Simulation summary

Formula, Space group, System, Functional, Remark, Result
NbWSe3Te, P3m1, -, PBE+D3(BJ), doubtful, density of states within about 0.4 eV of the Fermi level 0.481 states/eV per atom
pyrite-type ruthenium ditelluride, -, "Bi on the Te site (Bi_{Te}), 1 of 16 replaced", MACE-MPA-0 (machine-learned potential), -, substitution energy 1.0 eV
YSc2AlO6, No. 146, -, DFT-LDA, -, elastic Debye temperature 641.2 K
GeSb2Se4, No. 160, -, HSE06 hybrid DFT, "doubtful: the step to a band edge, which was taken from another method's bands, may not hold here", calculated band gap 0.4 eV
PbSiGe2, No. 160, -, DFT (PBEsol), -, lattice constant a 4.168 Å; lattice constant c 20.77 Å; density 6.066 g/cm³; mean distance to the nearest neighbour 2.484 Å; shortest distance between two atoms 2.392 Å
NiAg, No. 187, "(11-20) face, t_film = 9.6 Å", revPBE, -, work function 4.1 eV
MgCd2Zn3O6, Pm, -, DFT (PBE), -, volume 12 Å³ per atom
BaMgGe, No. 129, -, DFT (PBE), -, calculated band gap 0.0 eV
CoNi2Al3, Cmmm, "neutral Al vacancy (next to 2 Co and 6 Ni), 24-atom cell", DFT (PBE), doubtful, net spin moment of the cell 0.178 μB
KNa3, No. 225, -, PW91, doubtful: it includes the strain energy of another functional's geometry, energy of mixing from Na and K in the Im-3m structure 20.98 meV/atom
In4GaAs5, No. 8, "neutral interstitial In (In_{i}), 30-atom simulation cell, with respect to the elemental phases", MACE-MPA-0+D3(BJ) (machine-learned potential), -, defect formation energy 2.4 eV
Ga2O3, R-3, "(11-20) surface, 7.6 Å film", MACE-MPA-0 (machine-learned potential), -, surface energy 1.0 J/m²
beta-germanium nitride, No. 176, "neutral vacant N site (Va_{N}) (site 2 of 2), supercell of 28 atoms, under nitrogen-rich conditions", DFT (PBEsol), doubtful, defect formation energy 2.7 eV
PbSn, No. 51, -, SevenNet-l3i5 (machine-learned potential), -, volume 42 Å³ per atom
ruthenium, No. 225, "neutral interstitial Ru (Ru_{i}), 27-atom supercell", DFT-LDA, -, density of states within about 0.4 eV of the Fermi level 0.925 states/eV per atom
Pt8GeSi7, No. 6, -, DFT (PBE), -, calculated band gap 0.0 eV